First-principles data

HSE06 ΔSCF on r2SCAN+rVV10 geometries run on H-terminated Ge(100)-(2×1) (one H per dimer atom), C atom (in C2H6Ga; bonded to 3 H and Ga; one of 2 alike) of reacted GaMe3 (split into C2H6Ga (on Ge) and CH3 (on Ge)), adsorbate coverage of 0.78 per nm² (remark: its lab check passed, but had no case like this; other products may be lower) finished: C 1s core-level binding energy (CLBE, from the surface's pre-adsorption vacuum level, aligned to one measured peak) = 288.60 eV
r2SCAN meta-GGA run on interstitial H near the SiO₂/GaN(1-100) interface, 3.5 Å into the amorphous SiO2 from interface 2, bonded to 1 O at charge +1, bonded to 1 Si at charge -1, Fermi level at the VBM of GaN, against H2 molecules (remark: one site in one model; its depth differs with its charge; not checked against measurements) finished: ΔHf (q = +1) = -1.60 eV
r2SCAN meta-GGA run on Si₃Ge (space group P-4m2) in which Be replaces 2.08% of the Si atoms (7.5×10²⁰ cm⁻³), ordered alloy, periodic neutral dopants, site beside 2 Si and 2 Ge, undoped r2SCAN lattice, site symmetry mm2, no SOC (remark: not checked against measurements; another form is close in energy, and other methods may prefer it) finished: EV − EF = 0.395 eV, conduction band minimum relative to the Fermi level = 0.865 eV
r2SCAN+rVV10 run on F-covered monoclinic HfO₂(-111), 18.3 F atoms/nm², reaction Hf(CH3COO)4* → Hf vacancy + Hf(CH3COO)4(g) at a top Hf atom (originally bonded to 6 F; already out on the surface, 6.3 Å from its lattice site), 1.31 nm² supercell with the surface rebuilt (remark: not checked against measurements; crowded by its periodic images; includes a rearrangement of the surface; the surface has many rebuilt forms, and lower ones may exist; the surface is metastable, as it has a lower form) finished: energy cost of releasing the etch product from the surface into the gas phase = 4.49 eV
r2SCAN meta-GGA run on amorphous In-Ga-Zn oxide (In:Ga:Zn = 2:3:1), O atom (bonded to 1 In, 1 Ga and 1 Zn at 1.81 to 2.13 Å), defect-free, quenched sample 7 (remark: such values missed their lab check; a learned potential made the glass) finished: ¹⁷O quadrupole coupling C_Q (eQV_zz/h) = 5.43 MHz, quadrupolar asymmetry = 0.74
HSE06 on r2SCAN geometries run on non-crystalline In-Zn oxide of metal composition In:Zn = 1:2, Zn atom (bonded to 5 O at 2.00 to 2.23 Å), quenched sample no. 4, free of defects (remark: such values missed their lab check; a learned potential made the glass) finished: nuclear quadrupole coupling constant C_Q of ⁶⁷Zn = 11.4 MHz
HSE06 hybrid DFT run on rutile GeO₂, Ni-for-Ge substitution, charge -2, spin 1, about D2h symmetry, nucleus: O with 2 Ge at 1.80 Å and 1 Ni at 2.00 Å, 2.0 Å from the atom with the most spin, mean of 2 alike finished: principal component of A(¹⁷O) with the smallest absolute value = -30.8 MHz, oxygen-17 hyperfine interaction tensor eigenvalue with the middle absolute value = -31.0 MHz, oxygen-17 hyperfine interaction tensor eigenvalue farthest from zero = -41.2 MHz, core-polarization contribution to the ¹⁷O isotropic hyperfine coupling constant = 1.49 MHz
HSE06 hybrid DFT run on cubic Y2O3 (space group Ia-3), Zn on Y's site, charge +1, spin 1, on the Y site with 6 O at a mean 2.28 Å, about C2 symmetry, nucleus: O with 1 Zn at 2.17 Å and 3 Y at 2.32 to 2.38 Å, 2.94 Å from the atom with the most spin, mean of 2 alike (remark: a lower, rearranged state exists) finished: principal component of A(¹⁷O) with the smallest absolute value = 1.54 MHz, oxygen-17 hyperfine interaction tensor eigenvalue with the middle absolute value = -5.49 MHz, oxygen-17 hyperfine interaction tensor eigenvalue farthest from zero = -11.5 MHz, core-polarization contribution to the ¹⁷O isotropic hyperfine coupling constant = 5.59 MHz
LAK on r2SCAN geometries run on rhombohedral (R3m) InGaZnO₄ in which 6.25% of the In is replaced by Nb ([Nb] = 7.7×10²⁰ cm⁻³), Ga/Zn layer-ordered crystal, charge-neutral dopants repeated periodically, cell at the pristine-host r2SCAN lattice, dopant site 3m, spin-orbit omitted (remark: not checked against measurements; another form is close in energy, and other methods may prefer it) finished: rigid-band EF − E_CBM of the pure host at equal electron concentration = 0.971 eV, rigid-band density of states at the Fermi level of the undoped host at the same electron concentration = 1.5e+21 per eV per cm³
r2SCAN meta-GGA run on rhombohedral InGaZnO₄ (R3m) with Te substituting for 11.1% of the Ga (1.4×10²¹ dopants per cm³), crystal with Ga and Zn in separate layers, periodic array of neutral dopants, at the undoped r2SCAN lattice, lowest competing form, site symmetry 1 (remark: not checked against measurements) finished: energy relative to the preferred form with site symmetry m = 0.28 eV, avg. NN bond length at the Te atom = 2.057 Å, shortest distance from Te to an atom in its first coordination shell = 2.009 Å, maximum Te–ligand bond length = 2.073 Å, deviation of the tellurium position from the ideal site = 0.37 Å
r2SCAN on HSE06 geometries run on h-BN (space group P63/mmc), Al on B's site next to N on B's site, at the measured lattice, charge -1, spin 1/2, about C1 symmetry, nucleus: N with 2 B at 1.41 Å and 1 Al at 1.80 Å, 3.4 Å from the atom with the most spin (remark: this charge is never the stable one; a lower, rearranged state exists; in a test radical the isotropic part was over 25% off the all-electron value) finished: ¹⁴N isotropic hyperfine coupling constant = 12.9 MHz, ¹⁴N anisotropic hyperfine constant b (A∥ = a + 2b) = 2.72 MHz
r2SCAN meta-GGA run on silicon (space group Fd-3m) with a substitutional vanadium concentration of 1.5×10²¹ atoms/cm³ (3.12 at.%), ordered neutral dopants, r2SCAN lattice parameters of the pristine host, site symmetry -43m (remark: not checked against measurements) finished: avg. NN bond length at the V atom = 2.465 Å, deviation of the vanadium position from the ideal site = 0.00 Å, magnetic moment per impurity atom = 2.94 μ_B, mean radius R1 of the replaced atom's first coordination shell in the dopant-free host = 2.357 Å
r2SCAN+rVV10 run on single In atom adsorbed at a close-packed step of Nb(110) (remark: this method missed its lab check on barriers; the program warned about an electronic state; the slab's magnetism may be an artefact) finished: upper-terrace surface diffusion activation energy, hop mechanism = 0.123 eV, energy barrier for an adatom at the upper step edge to hop down to the lower terrace = 0.633 eV, Ehrlich-Schwoebel (ES) barrier, hopping mechanism, as descent saddle minus terrace saddle = 0.508 eV, Eex for descent of the step (from the upper edge) = 0.508 eV, Ehrlich–Schwoebel barrier for exchange (step-descent saddle energy minus terrace saddle energy) = 0.383 eV
CCSD(T)//ωB97X-D3(BJ) run on gas-phase dissociative ionization e⁻ + CuCp(NH3) → CuCp + NH3⁺ + 2 e⁻ (remark: not checked against measurements) finished: thermochemical threshold at 0 K = 11.73 eV
HISS run on monoclinic ZrO2 (space group P21/c), N on O's site, on the O site with 4 Zr neighbours at a mean 2.21 Å, net spin 1 μB at charge 0 and 0 μB at charge -1, in a metastable form at charge 0 (remark: one charge is never the lowest (negative U); such values missed their lab check) finished: PL FWHM (0 K, electron capture, initial charge 0) = 0.60 eV
LAK on r2SCAN geometries run on amorphous mixed oxide of indium, gallium and zinc in the atomic proportions 3:1:1, In atom (neighbours O at 2.06, 2.09, 2.10, 2.12 and 2.18 Å; nearest metal In at 3.19 Å; 2.17 Å from the defect) at an O vacancy with one H 2.9 Å away (charge 0; as H on metal; the missing O was bonded to 2 In, 1 Ga and 1 Zn; the metals nearest to the vacant site are Ga at 1.6 Å, In at 2.2 Å, In at 2.3 Å, Zn at 2.4 Å and Ga at 3.2 Å) (remark: a learned potential made the glass; the structure isn't a minimum in HSE06; it may ionize in a larger cell; this form is never the stable one in HSE06) finished: Ns↑ − Ns↓ in the atom's PAW sphere = 0.001 electrons, spin-up minus spin-down p occupancy of the atom's PAW sphere = 0.000 electrons, net spin of d character in the atom's projector augmented-wave sphere = 0.004 electrons
RPBE//rev-vdW-DF2 run on the reaction H2O* → OH* + H* on Ru(0001) precovered with 6.9 CH3 per nm², 1.02 nm² cell (remark: the reactant is unbound in this method, so this means little) finished: forward barrier Ea,fwd, referenced to the adsorbed reactant = 0.64 eV
r2SCAN on HSE06 geometries run on AlN, Ge-for-Al substitution complexed with a Zn-for-Al substitution, charge -1, spin 1/2, about C1 symmetry, nucleus: N with 3 Al at 1.86 to 1.88 Å and 1 Ge at 1.99 Å, 1.99 Å from the atom with the most spin (remark: this charge is never the stable one) finished: e²Qq/h (¹⁴N) = 1.31 MHz, Voronoi atomic spin population ρ = 0.146 electrons
optB88-vdW//rev-vdW-DF2 run on SiHCl₃* scission to SiHCl₂* + Cl* on Si-terminated PtSi (011) (axis convention b < a < c) precovered by 15.8 Si nm⁻², supercell area of 1.58 nm² (remark: not checked against measurements; the surface itself rearranges; the layer rearranges into a lower form than its reference; the layer rearranges into a higher form than its reference, and a lower one may exist; the search may have missed a lower arrangement of the layer) finished: surface reaction energy ΔE, each adsorbate in its own cell = -1.31 eV
r2SCAN with a full core hole run on non-crystalline In-Zn oxide of metal composition In:Zn = 1:5, hydroxyl's O at interstitial H (charge +1) (remark: such values missed their lab check; a learned potential made the glass; some sites include a lasting rearrangement of the glass) finished: ⟨ΔE_centroid⟩ (O K-edge XAS, same atom with defect minus without, mean over 27 sites) = 1.04 eV, shift in the center of gravity of the O K-edge absorption spectrum relative to the same atom in the defect-free structure, lowest value among 27 sites = 0.57 eV, O K-edge absorption centroid shift relative to the same atom without the defect, maximum over 27 sites = 1.43 eV, 1σ dispersion of the change in X-ray absorption centroid position at the oxygen K edge over 27 sites = 0.23 eV, mean O K-edge XAS centroid shift for the 6 sites bonded to 1 In and 2 Zn, relative to the same atom in the defect-free structure = 1.12 eV, shift of the O K-edge absorption centroid relative to the same atom without the defect, mean over the 19 sites bonded to 3 Zn = 1.00 eV
r2SCAN+rVV10 run on (0001) face of beta-Si₃N₄ carrying 6.0 NH₂ sites and 6.0 NH sites per nm², band of the N-H stretch of weakly hydrogen-bonded NH bonded to two Si (one mode per cell) at the reacting site after the step N-H* + N-HfCl3* → (N)2HfCl2* + HCl (earlier: HfCl4 binds at N-H and loses Cl as HCl), 1.5 nm² surface cell (remark: not checked against measurements; the product may have lower forms) finished: IIR per cell (E ⊥ surface) = 17 km/mol
HSE06 hybrid DFT run on InP, Sb-for-In substitution, most favourable atomic arrangement for each defect charge finished: triply degenerate eigenvalue of the elastic dipole tensor (q = +1, EF = Ev, > 0 for dilatation of the crystal) = 3.6 eV
rev-vdW-DF2 run on a-SiO₂ with 4.1 surface OH sites per nm², band of the Si-O stretch of OH bonded to Si (mixed with the symmetric Si-O stretch of OH bonded to Si; motion of the slab's own bonds; the 3rd highest in wavenumber of 3 such; one mode per cell) at the reacting site after the step O-H* + SiMe3Cl → O-SiMe3* + HCl, 1.5 nm² surface cell (remark: not checked against measurements; one small patch, and a learned potential made the glass; the product may have lower forms) finished: IIR per cell (E ⊥ surface) = 7.1 km/mol
r2SCAN-D4/SMD//B3LYP-D4 run on aqueous Hf(OH)F₂-OHf(OH)₃ + HF₂⁻ reaction (Hf–O cleavage, HfO₂ cluster model), 3 additional explicit waters, etchant concentration 1 mol/L, via initial coordination of the entering group to the metal (remark: this method missed its lab check; includes the metal's uptake of water; the metal may hold too few waters; forms with a further bridge, which can be much lower, were left out) finished: G(product complex) − G(separated reactants) at 25 °C = -178.5 kJ mol⁻¹